{"compound": "monoclinic SiGeBi6O14", "space_group": "C2, no. 5", "method": "GGA-PBEsol", "heat of formation [eV atom⁻¹]": -1.46}
{"compound": "hexagonal La3IrNi2Sn3", "space_group": "P-62m, no. 189", "method": "MACE-MPA-0 (machine-learned potential)", "heat of formation [eV atom⁻¹]": -0.70}
{"compound": "trigonal Ta2MoAl8Ni", "space_group": "P3m1, no. 156", "method": "LAK", "remark": "doubtful: it includes the strain energy of another functional's geometry", "heat of formation [eV atom⁻¹]": -0.32}
{"compound": "Hf2ZrC3", "space_group": "I4/mmm", "method": "SevenNet-l3i5 (machine-learned potential)", "heat of formation [eV atom⁻¹]": -0.95}
{"compound": "HfTiSi4", "space_group": "F222", "method": "GGA-PBEsol", "heat of formation [eV atom⁻¹]": -0.62}
{"compound": "tetragonal TiPtAu", "space_group": "I4mm, no. 107", "method": "r²SCAN+SOC", "remark": "doubtful: it includes the strain energy of another functional's geometry", "heat of formation [eV atom⁻¹]": -0.78}
{"compound": "monoclinic Mo2N3", "space_group": "Cm, no. 8", "method": "r²SCAN+SOC", "remark": "doubtful: it includes the strain energy of another functional's geometry", "heat of formation [eV atom⁻¹]": -0.50}
{"compound": "orthorhombic RhGeTe", "space_group": "Pbca, no. 61", "method": "r²SCAN+D3(BJ)-ATM+SOC", "heat of formation [eV atom⁻¹]": -0.53}
{"compound": "rhombohedral Cr2ZnC", "space_group": "R-3m, no. 166", "method": "N12", "remark": "doubtful: it includes the strain energy of another functional's geometry", "heat of formation [eV atom⁻¹]": -0.08}
{"compound": "Ti2CoNi", "space_group": "Amm2", "method": "mBEEF", "remark": "doubtful: it includes the strain energy of another functional's geometry", "heat of formation [eV atom⁻¹]": -0.41}
{"compound": "MgGa2", "space_group": "P63/mmc", "measured": "MgGa2 (phase not stated): formation enthalpy -34.2 kJ/mol, or -0.11815 eV/atom (referred to solid Mg and solid Ga)", "method": "optB86b-vdW", "remark": "doubtful: it includes the strain energy of another functional's geometry", "heat of formation [eV atom⁻¹]": -0.14}
{"compound": "Zn4SnPbGe2As8", "space_group": "C2", "method": "DFT-LDA", "remark": "doubtful: it includes the strain energy of another functional's geometry", "heat of formation [eV atom⁻¹]": -0.08}
{"compound": "monoclinic Y2TeSe2", "space_group": "C2/m, no. 12", "method": "DFT-LDA", "heat of formation [eV atom⁻¹]": -1.81}
{"compound": "tetragonal LiCuAg2ZrSe4", "space_group": "P-42m, no. 111", "method": "LAK", "remark": "doubtful: it includes the strain energy of another functional's geometry", "heat of formation [eV atom⁻¹]": -0.83}
{"compound": "monoclinic HgGa2S2Se2", "space_group": "C2, no. 5", "method": "vdW-DF3-opt2", "heat of formation [eV atom⁻¹]": -0.55}
{"compound": "orthorhombic Rb2AgBr3Cl", "space_group": "Amm2, no. 38", "method": "optB86b-vdW", "remark": "doubtful: it includes the strain energy of another functional's geometry", "heat of formation [eV atom⁻¹]": -1.40}
{"compound": "tetragonal Hf5Zn", "space_group": "P4/mmm, no. 123", "method": "r²SCAN+D3(BJ)", "heat of formation [eV atom⁻¹]": -0.05}
{"compound": "tetragonal Li2CaZrAs4", "space_group": "P4mm, no. 99", "method": "r2SCAN meta-GGA", "heat of formation [eV atom⁻¹]": -0.94}
{"compound": "Co3CuAl2", "space_group": "P4mm", "method": "r2SCAN meta-GGA", "heat of formation [eV atom⁻¹]": -0.20}
{"compound": "orthorhombic V6Ni3Pt", "space_group": "Amm2, no. 38", "method": "r2SCAN meta-GGA", "heat of formation [eV atom⁻¹]": -0.24}
{"compound": "monoclinic Sn5Ge3Te4", "space_group": "Cm, no. 8", "method": "DFT-LDA", "remark": "doubtful: it includes the strain energy of another functional's geometry", "heat of formation [eV atom⁻¹]": 0.08}
{"compound": "tetragonal Ta5RhPt4", "space_group": "P4/mmm, no. 123", "method": "GGA-PBEsol", "heat of formation [eV atom⁻¹]": -0.63}
{"compound": "hexagonal HfZrN2", "space_group": "P-6m2, no. 187", "method": "GGA-PBEsol", "heat of formation [eV atom⁻¹]": -1.87}
{"compound": "tetragonal Fr2AsOF5", "space_group": "I4mm, no. 107", "method": "GGA-PBEsol", "heat of formation [eV atom⁻¹]": -2.35}